Computed values

A (100) slab of CaRhGeSi2 (space group I4mm) (6.2 Å film) was studied in WC (remark: doubtful: it includes the strain energy of another functional's geometry), where its surface energy equals 1.11 J/m2. Within r2SCAN-L, a neutral Ni-on-Al antisite in MgNi2Al (space group Fm-3m) (32-atom cell) is found to have a density of states within about 0.4 eV of the Fermi level of 0.607 states/eV per atom.